First-principles data

WRu2 (P21/m, #11) by r2SCAN+rVV10 -> shear modulus G 156 GPa, Young's modulus (Y) 404 GPa
Na6MgO4 (P63mc, #186) by r2SCAN+rVV10 -> shear modulus G 32 GPa, Young's modulus (Y) 82 GPa
Nb2VC2 (R-3m, #166) by r2SCAN -> shear modulus G 143 GPa, Young's modulus (Y) 360 GPa
LaHg2 (P6/mmm, #191) by r2SCAN -> shear modulus G 25 GPa, Young's modulus (Y) 66 GPa
Er2NiGe (P21/m) by r2SCAN -> shear modulus G 48 GPa, Young's modulus (Y) 122 GPa
cassiterite (tin dioxide) by r2SCAN -> shear modulus G 99 GPa, Young's modulus (Y) 255 GPa [measured: shear modulus 101.7 GPa, Young's modulus 233 GPa]
MnVO4 (Imma, #74) by r2SCAN+U -> shear modulus G 72 GPa, Young's modulus (Y) 182 GPa
BaAgIn4 (Cmcm, #63) by r2SCAN -> shear modulus G 22 GPa, Young's modulus (Y) 57 GPa
Y3Si6N11 (P4bm, #100) by r2SCAN -> shear modulus G 102 GPa, Young's modulus (Y) 251 GPa
Y2Ir3Al (R-3m, #166) by r2SCAN -> shear modulus G 69 GPa, Young's modulus (Y) 183 GPa
Mg3CdO4 (Pmn21, #31) by r2SCAN+rVV10 -> shear modulus G 40 GPa, Young's modulus (Y) 109 GPa
CaCu3S3 (R-3) by r2SCAN -> shear modulus G 30 GPa, Young's modulus (Y) 79 GPa
Mg2VRh5B2 (P4/mbm, #127) by PBEsol -> shear modulus G 98 GPa, Young's modulus (Y) 256 GPa
Cu2ZrTe3 (C2/m, #12) by PBEsol -> shear modulus G 25 GPa, Young's modulus (Y) 64 GPa
In2IrO6 (P42/mnm, #136) by r2SCAN -> shear modulus G 62 GPa, Young's modulus (Y) 168 GPa
Ag10Si4O13 (P-1, #2) by r2SCAN -> shear modulus G 16 GPa, Young's modulus (Y) 44 GPa